Computed values

Compound, Functional, Remark, Activation barrier from reactants adsorbed at infinite separation [eV]
cyclo[C(CH2CH3)(O)CHCHCHCH](ads) + O(ads) → cyclo[C(CH2CH3)(O)CHCCHCH](ads) + OH(ads) on Ir(100), rev-vdW-DF2, "this method missed its lab check; the barrier may be too low, as DFT didn't follow the whole path", 1.28
the reaction RhCl(CO)2* + Al* → Rh(CO)2* + AlCl* on Rh(100), rev-vdW-DF2, this method missed its lab check, 0.16